crystal, symmetry, case, method, remark, result
intermetallic FeIr2, No. 11, "neutral iridium monovacancy (next to 6 Fe and 6 Ir), 24-site supercell, μ_Ir at the Ir-rich limit", DFT-r2SCAN, doubtful: it includes the strain energy of another functional's geometry, defect formation enthalpy ΔHf 1.8 eV
intermetallic MgNbRuAl (110), No. 216, film thickness 4.4 Å, DFT-r2SCAN, -, specific surface energy 1.8 J m⁻²
Al4Hf8CN3, No. 164, "neutral hafnium monovacancy (site 4 of 4), 48-atom cell, chemical potentials of the pure elements", PET-OMAD-S (machine-learned potential), -, defect formation enthalpy ΔHf 3.1 eV
yttrium gallium selenide (Y2Ga2Se), No. 166, "(11-20)-oriented surface, film thickness 6.1 Å", DFT-PBEsol, -, specific surface energy 1.3 J m⁻²
intermetallic MoRu3Al2, No. 123, -, DFT-HSE06, -, electronic density of states near the Fermi level (within about 0.2 eV) 0.428 states/eV per atom
Hf4Co7Ge6, Im-3m, "La substituting for Hf, 1 in 8", MS0, -, electronic density of states near the Fermi level (within about 0.4 eV) 0.485 states/eV per atom
1T-titanium ditelluride, No. 164, "chromium atom occupying a titanium lattice site, 1 of 9 replaced", SevenNet-l3i5 (machine-learned potential), doubtful: it includes the strain energy of another functional's geometry, energy of substitution 1.6 eV
HgZn4S3Te2, Cm, "neutral S vacancy (site 2 of 3), 30-atom cell, from the pure elements", AM05, doubtful: it includes the strain energy of another functional's geometry, defect formation enthalpy ΔHf 4.0 eV
titanium copper sulfide (TiCu3S4), No. 121, "neutral sulfur antisite on the titanium site, 32-atom cell, chemical potentials of the pure elements", DFT-PBEsol, -, defect formation enthalpy ΔHf 4.5 eV
AcZn2VN4, I-42m, "(100) surface, 8.0 Å film", BEEF-vdW, -, EA 4.7 eV
scandium zinc oxide (Sc3ZnO), No. 221, -, DFT-r2SCAN, -, electronic density of states near the Fermi level (within about 0.4 eV) 0.436 states/eV per atom; Voigt–Reuss–Hill shear modulus 83.50 GPa; Young's modulus (Voigt–Reuss–Hill average) 199.4 GPa; C11 222.3 GPa; C12 51.94 GPa; C44 82.40 GPa
intermetallic Co5NiGa6, No. 65, -, DFT-PBEsol, -, bulk elastic modulus 193 GPa
BaSnNb2O8, C2/m, "(100) surface, 4.5 Å film", r2SCAN+rVV10, -, specific surface energy 1.6 J m⁻²
GaTeSiAs, No. 156, -, r2SCAN+D3(BJ), -, E_form -0.2 eV atom⁻¹
intermetallic WRhPt (110), No. 107, film thickness 7.8 Å, DFT (LDA), -, electronic density of states near the Fermi level (within about 0.2 eV) 0.996 states/eV per atom
MgRh4Zn2In, P4/mmm, "neutral In-on-Zn antisite (site 2 of 2), 32-atom cell, from the pure elements", DFT-PBEsol, -, defect formation enthalpy ΔHf -0.3 eV
intermetallic Sr5Ag2Zn, No. 69, -, DFT-r2SCAN, -, cell length a 12.01 Å; b-axis lattice constant 12.03 Å; lattice parameter c 15.94 Å
CrSb3S8, No. 166, "neutral chromium antisite on the antimony site, 24-atom host supercell", PBEsol+DMFT, -, largest lasting magnetic moment of any d shell in the paramagnetic regime 3.078 μB; max. instantaneous d moment 3.321 μB
potassium tribromide (KBr3), No. 2, "(001)-oriented surface, film thickness 7.0 Å", DFT-r2SCAN, doubtful: it includes the strain energy of another functional's geometry, specific surface energy 0.1 J m⁻²
intermetallic TiNbMo2, No. 123, "lead atom occupying a molybdenum lattice site, 1 of 16 replaced", DFT-HSE06, doubtful, energy of substitution -0.4 eV
intermetallic Co5Pd (110), No. 123, film thickness 3.6 Å, SevenNet-l3i5 (machine-learned potential), -, specific surface energy 1.9 J m⁻²
magnesium lanthanum nitride (MgLa2N2), No. 139, "iron atom occupying a magnesium lattice site, 1 of 5 replaced", rMS-RPBEl, doubtful: it includes the strain energy of another functional's geometry, energy of substitution 0.2 eV
lanthanum titanium nitride (La3Ti2N6), -, "film with its surfaces parallel to the (101) planes, about 8 Å thick, orientation given in the ordered crystal's axes, with vanadium in place of the outermost titanium", HISS, -, calculated Eg (direct) 1.829 eV
intermetallic BaMg2Bi2, No. 69, -, DFT-HSE06, -, calculated VBM–CBM gap 0.6 eV
ScZr2Au6, C2/m, "(100) surface, 4.3 Å film", r2SCAN+SOC, -, WF 3.6 eV
PtN2O2, No. 166, "palladium atom occupying a platinum lattice site, 1 of 7 replaced", N12, -, calculated widest gap in the density of states around EF 1.159 eV; calculated energy gap between occupied and unoccupied states 1.159 eV
magnesium bismuth oxide (MgBi2O6), No. 136, "hafnium atom occupying a bismuth lattice site, 1 of 8 replaced", DFT-r2SCAN, -, cell length a 4.846 Å; lattice parameter c 9.729 Å; relative change in volume per atom -0.196 %
AlIn6As4Sb3, No. 8, "lead atom occupying an indium lattice site (site 3 of 6), 1 of 18 replaced", vdW-DF2, doubtful: it includes the strain energy of another functional's geometry, energy of substitution 0.7 eV
palladium cadmium phosphide (Pd5CdP), No. 123, -, DFT-r2SCAN, -, electronic density of states near the Fermi level (within about 0.4 eV) 0.370 states/eV per atom
intermetallic Pt6AuIn, No. 123, "gallium atom occupying a platinum lattice site (next to 4 Au and 8 Pt), 1 of 24 replaced", WC, doubtful: it includes the strain energy of another functional's geometry, energy of substitution -1.1 eV
intermetallic CoPt5, -, "film with its surfaces parallel to the (110) planes, thickness ≈ 8 Å, indexed as {100} in the underlying cubic cell", DFT-HSE06, -, calculated VBM–CBM gap 0.0 eV
Cd3S2Te, No. 8, "neutral tellurium monovacancy (site 2 of 2), 36-atom cell, chemical potentials of the pure elements", r2SCAN+D3(BJ)-ATM+SOC, doubtful: it includes the strain energy of another functional's geometry, defect formation enthalpy ΔHf 2.6 eV